Computed values

According to r²SCAN on r²SCAN+rVV10 geometries, a surface Ru atom (bonded to 9 Ru, and to Cl of the adsorbate; level with the adsorbate-free surface's top heavy atom; one of 5 alike) beside reacted WOCl4 (split into Cl3OW (on Ru) and Cl (on Ru)) on clean Ru(0001) surface (coverage 0.99 × 10¹⁴ cm⁻²) (remark: other products may be lower) has a ground-state partial charge on Ru from Bader analysis of 0.09 e, a Bader charge on core-ionised Ru, counting the hole's positive charge of -0.20 e and a range (max − min) of Ru 3d5/2 shifts over like atoms in the initial-state approximation of 0.08 eV.